Simulation summary

A titanium–magnesium defect pair (Ti_Hf–Mg_Hf) in m-HfO2 (charge -1, spin 1/2, about C1 symmetry, nucleus: O with 3 Hf at 2.05 to 2.19 Å, 2.61 Å from the atom with the most spin) was studied in r2SCAN on HSE06 geometries (remark: this charge is never the stable one; the sign means little, as η is near 1), where its ¹⁷O NQCC equals 1.51 MHz.